Simulation summary

1. Al$_{2}$O$_{3}$/Si(001) stack, Al atom (bonded to 3 O at 1.73 to 1.84 Å and 1 Al at 2.46 Å; 1.6 Å from the defect's centre; 7.2 Å into the amorphous Al2O3 from the other interface) at an O vacancy (charge 0; 6.7 Å into the amorphous Al2O3 from the interface) in a stack: HSE06 ΔSCF (remark: atoms' shifts narrowly missed their lab check; one small model of the interface; includes a wider rearrangement of the stack; the frozen core made Al's shifts 12% off in test molecules) E$_{B}$(Al 2p, with defect) − E$_{B}$(Al 2p, same atom without defect) -1.36 eV